## first intermediate in the aqueous cleavage of the Si-Si bond of Si(OH)2-Si on an edge of a ten-atom cage cut from silicon and capped with H, as on a (100) face (a cluster model of silicon) by NH2O⁻, 3 further explicit waters, etchant at 1 mol/L, associative path; at this point: adduct
B3LYP-D4/C-PCM results
Si(central)–Si(leaving) bond length: 2.373 Å

## the intermediate in the aqueous cleavage of the Ga-O bond of Ga(OH)2(H2O)-OIn(OH)2(H2O) (a cluster model of an oxide of In, Ga, Zn or Sn, such as IGZO or ITO) by F⁻, 3 further explicit waters, etchant at 1 mol/L, a path on which the metal first binds the new group; at this point: with the bond whole and a new group other than water on the metal
ωB97M-V/SMD//B3LYP-D4 results
Wiberg bond index of the Ga–O bond to the leaving group: 0.40

## reaction 1/2 [Cu(iPr-amd)]2(g) + [Al(CH3)2Cl]2(g) → Cu(s) + Al(iPr-amd)Cl2(g) + Al(CH3)3(g) + CH3(g), iPr-amd: N,N'-diisopropylacetamidinate
RPBE//rev-vdW-DF2 results
remark: this method missed its lab check, putting depositions too far uphill
reaction energy (electronic): 0.77 eV
Gibbs free energy of reaction at 200 °C and 1 bar partial pressure of each gas: -0.58 eV
Gibbs free energy of reaction at 300 °C and 1 bar partial pressure of each gas: -0.83 eV
Gibbs free energy of reaction at 400 °C and 1 bar partial pressure of each gas: -1.08 eV

## rock salt Al0.67Sc0.33N with As on 2.08% of the anion sites, stress-free, one quasi-random Al32Sc16N47As cell
r2SCAN results
remark: the same calculation in r2SCAN+rVV10 missed its lab check
energy relative to the wurtzite phase: 206.4 meV per formula unit

## HCHO adsorbed on Mo(110) precovered with 8.9 Cl per nm², 1.12 nm² cell
rev-vdW-DF2 results
remark: the layer rearranges into a higher form than its reference, and a lower one may exist
total net Bader charge summed over the adsorbate atoms: -0.81 e
adsorption-induced work function change: -0.13 eV
top harmonic vibrational frequency of the adsorbed species: 3085 1/cm

## cubic BAs, H interstitial, net magnetization 1 μB (q = 0), 0 μB (q = -1), metastable geometry for q = 0
DD-r2SCAN results
remark: such values missed their lab check
vertical emission energy for radiative electron capture at charge state 0: 0.75 eV
vertical optical ionization energy, electron to the conduction band, initial charge state -1: 1.43 eV
vertical optical emission energy, defect to valence band, charge -1 before capture: 0.45 eV
vertical photoionisation energy for hole release from charge state 0: 1.13 eV

## the aqueous cleavage of the Ge-Ge bond of Ge(OH)2F-GeH3 (a cluster model of germanium) by water, 3 further explicit waters, in pure water, an alternative to the lowest path found, direct path with no adduct
r2SCAN-D4/SMD//B3LYP-D4 results
remark: this method missed its lab check; a structure keeps a stray imaginary mode; ωB97M-V's barriers for Ge and SiGe are far above those from measured etch rates
Gibbs free energy barrier at 25 °C (largest rise from the reactants or any preceding minimum): 152.3 kJ/mol

## an N vacancy near the interface of SiO2 on Si3N4 (model 2), 0.4 Å into the amorphous SiO2 from interface 2, at a site bonded to 3 Si
TASK results
remark: one site in one model; shallow levels aren't counted; includes a wider rearrangement of the stack; the defect moves or rebonds away from this site
stable defect charge at E_F − E_V = 0, with E_V that of a-Si₃N₄: 1 e
stable charge state at the CBM of amorphous Si₃N₄: -1 e

## ZrO₂:(Y,Cl) in the polar Pca2₁ phase, 3.12% cation-site Y and 1.56% anion-site Cl, σ = 0, Zr₃₁YO₆₃Cl SQS (one configuration), monodomain, direction 1 = longest axis, direction 3 = +P defined from the fluorite structure
r2SCAN+rVV10 results
remark: not checked against measurements
stiffness tensor element c44: 85 GPa
stiffness tensor element c55: 86 GPa
stiffness tensor element c66: 120 GPa

## transition state of the gas-phase protolysis Sc(MeCp)3 + CH3OH → Sc(CH3O)(MeCp)2 + MeCpH, singlet path; MeCpH: 1-methylcyclopentadiene
ωB97X-D3(BJ) results
H-C distance (forming bond): 1.35 Å
forming-bond H-C Mayer BO: 0.53

## one N atom on free-standing graphene bearing a 21.8° tilt boundary built from pentagons and heptagons
rev-vdW-DF2 on r2SCAN+rVV10 geometries results
remark: barely checked against measurements
adsorption energy E_ads at the most favourable site (referenced to the free atom, positive means bound): 2.60 eV
adsorption energy referenced to ½ N₂, at the deepest site: 2.51 eV
energy of the most stable site referenced to the pristine-sheet adatom: -1.82 eV

## m-HfO₂, Ca on the Hf site neighboring a H interstitial, net magnetization 1 μB (q = -2), 0 μB (q = -3), metastable geometry for q = -2
DD-r2SCAN results
remark: one charge is never the lowest (negative U); the pair isn't bound at some charges; the host also self-traps holes; such values missed their lab check
vertical optical emission energy, defect to valence band, charge -3 before capture: 1.72 eV
vertical photoionisation energy for hole release from charge state -2: 5.78 eV

## α-cristobalite SiO2(101) with 4.9 single silanols per nm², band of the O-H stretch of OH bonded to Si (one mode per cell) at the reacting site after the step O-Ru(C5H5)* + H2O → O-Ru(OH)* + CpH (earlier: RuCp2 binds at O-H and loses Cp as CpH), 1.6 nm² cell
r2SCAN+rVV10 results
remark: not checked against measurements; the product may have lower forms
infrared band strength per cell for out-of-plane polarisation: 16 km/mol

## monoclinic Hf₀.₅Zr₀.₅O₂, space group P21/c, doped with beryllium (3.12% of cation sites) and containing 1.56% compensating oxygen vacancies, 0% biaxial strain relative to the polar phase's (001) plane, lowest-energy orientation for this phase, one Zr₁₆Hf₁₅BeO₆₃ SQS cell
r2SCAN+rVV10 results
average Bader charge of O: -1.35 e

## gas-phase decomplexation of tetrahydrofuran from W(CO)₄(thf), thf: tetrahydrofuran
ωB97M-V//ωB97X-D3(BJ) results
remark: not checked against measurements
D_0: 1.55 eV

## β-Si3N4(10-10) with 4.5 NH2 and 4.5 NH per nm², surface N atom (bonded to 2 H and Si, and to Hf of the adsorbate; donating an H bond to N; level with the adsorbate-free surface's top heavy atom; one of 2 alike) beside intact adsorbed Hf(NMe2)4, coverage 0.76 per nm²
PBEsol ΔSCF on r2SCAN+rVV10 geometries results
remark: its lab check passed, but had no case like this
N 1s core ionization energy (relative to the vacuum level of the surface with no adsorbate, calibrated using one experimental peak): 402.28 eV
N 1s CLS relative to the substrate component: 0.81 eV

## HCO/Rh(211) (methylcyclopentadienyl precoverage 1.7 nm⁻²), 1.78 nm² surface supercell
rev-vdW-DF2 results
remark: the layer rearranges into a lower form than its reference
total net Bader charge summed over the adsorbate atoms: -0.33 e
adsorption-induced work function change: 0.01 eV
top harmonic vibrational frequency of the adsorbed species: 2810 1/cm

## α-Al2O3 (R-3c), Cl on O's site next to Zn on Al's site, charge +1, spin 1/2, about C1 symmetry, nucleus: Al with 6 O at 1.82 to 2.01 Å, 1.87 Å from the atom with the most spin
r2SCAN on HSE06 geometries results
remark: the isotropic part lacks core polarization
isotropic ²⁷Al HFCC: -23.6 MHz
b(²⁷Al) = (A_∥ − A_iso)/2: 0.81 MHz

## elemental ruthenium (P6₃/mmc), defect pair of silicon and off-center fluorine, each replacing one ruthenium atom,, 3.46 Å pair in a 96-site cell, parent sites 3.79 Å apart, 2 host atoms common to both first shells, F–Ru coordination number 3
r2SCAN results
remark: this method missed its lab check on indium's pairs in Cu and Ag; may include binding to the vacancy beside F; the interaction reaches far, so further shells and periodic images may matter
E_bind (> 0 attractive, < 0 repulsive): -0.024 eV

## nitrided SiO2 on 4H-SiC(11-20), interstitial H (charge +1; at the interface; nearest its centre are H at 0.0 Å, N at 1.0 Å and O at 2.3 Å) in a stack
PBEsol on HSE06 geometries results
remark: atoms' shifts narrowly missed their lab check; one small model of the interface
defect-induced initial-state ΔE_B(Si 2p) for one atom at a distance of 3.0 Å from the defect center: 0.60 eV
defect-induced initial-state ΔE_B(N 1s) for one atom at a distance of 3.1 Å from the defect center: 0.63 eV
defect-induced initial-state C 1s binding-energy shift averaged over 3 atoms 3.2 Å from the defect center: 0.58 eV
defect-induced initial-state Si 2p binding-energy shift averaged over 2 atoms 3.3 Å from the defect center: 0.52 eV
defect-induced initial-state ΔE_B(O 1s) for one atom at a distance of 3.5 Å from the defect center: 0.41 eV

## amorphous Nb₂O₅ network, reaction Nb-O + CH3OH → Nb-OCH3 + H-O of one molecule with one Nb-O bond, for one representative 1.83 Å Nb–O bond, attacked Nb coordinated by 5 O, leaving O by 2 Nb, Nb–O–Nb angle 136°
PBE0-D3(BJ) on r2SCAN+rVV10 geometries results
remark: the same calculation in r2SCAN+rVV10 missed its lab check on reaction energies; a learned potential made the glass; other bonds change too; the search is unsure in glasses with a metal; the attacked bond doesn't fully break; includes a lasting rearrangement of the glass; the search may have missed a lower form
reaction energy ΔE referenced to the isolated molecule and the bare glass, negative if favorable: 0.15 eV

## aqueous cleavage of the Si-Sb bond of Si(OH)3-SbH2 (a cluster model of antimony-doped silicon) by F⁻, 3 extra explicit H2O, [etchant] = 1 M, associative pathway
ωB97M-V/SMD//B3LYP-D4 results
remark: this method missed its lab check
Gibbs energy change ΔG for forming the prereaction complex from the separated reactants at 25 °C: 18.2 kJ/mol
G(TS1) − G(separated reactants) for Si–F formation at 25 °C: 36.8 kJ/mol
relative free energy ΔG of the adduct IM1 at 25 °C (separated reactants taken as zero): 14.8 kJ/mol
ΔG(IM2) relative to isolated reactants (bond cleaved, new group on central atom, T = 25 °C): -20.6 kJ/mol
ΔG(separated reactants → H-transfer TS3) at 25 °C: 9.5 kJ/mol
Gibbs energy ΔG of the post-reactive complex relative to the reactants at infinite separation (25 °C): -60.1 kJ/mol

## 3C-SiC (F-43m), Zn on the Si site, 3C polytype, charge -1, spin 1/2, about C3v symmetry, nucleus: C with 3 Si at 1.86 Å and 1 Zn at 2.19 Å, with the most spin
HSE06 results
smallest-magnitude principal value of the ¹³C hyperfine tensor: 7.39 MHz
intermediate-magnitude principal value of the ¹³C hyperfine tensor: 7.39 MHz
largest-magnitude principal value of the ¹³C hyperfine tensor: 151 MHz
core polarisation term of the ¹³C isotropic HFCC: -55.3 MHz

## charge-compensated La-doped HfO₂, space group Pbcn (No. 60), 12.5% cation-site doping, 3.12% of O sites vacant, -2% biaxial strain relative to the polar phase's (001) plane, lowest-energy orientation for this phase, one Hf₂₈La₄O₆₂ SQS cell
HSE06 on r2SCAN+rVV10 geometries results
remark: not checked against measurements
calculated bandgap (counting any defect levels): 5.10 eV